DFT results

1:2 ordered perovskite Ba3ZnTa2O9 / HSE06 / calculated band gap Eg: 4.99 eV
lanthanum tungsten oxide La2WO6 [P31c] / r2SCANh (remark: without LO-TO splitting) / highest Γ-point phonon frequency: 811 cm^-1
ordered Hf0.25Ti0.75O2 [P2] / HSE06 / magnetization M: 0.00 μB/atom
strontium lanthanum oxide SrLa4O6 [C2/m] / r2SCAN / magnetization M: 0.00 μB/atom
thallium barium selenide Tl4BaSe7 [Pmn21] / HSE06 / calculated lowest direct bandgap: 1.02 eV / calculated band gap including spin-orbit coupling: 0.96 eV
hafnium nitride Hf27N26 [Fm-3m] / r2SCAN / E_f: -1.85 eV per atom
intermetallic Hf6Fe23 [Fm-3m] / r2SCAN / density: 9.91 g/cc / formation energy ΔEcp relative to the most competing phases: 22 meV/atom / cohesive energy per atom: 5.18 eV per atom / electronic density of states at the Fermi level N(EF): 0.57 per eV per atom
praseodymium bismuth palladium selenide Pr4BiPdSe3 [Amm2] / r2SCAN+rVV10 / V/N: 27.4 A^3/atom